Calculated properties

RhTi3 (001) surface (Cmcm), 8.8 Å film by r2SCAN meta-GGA => electronic DOS in a window of about ±0.2 eV centered on the Fermi energy 1.135 states/eV per atom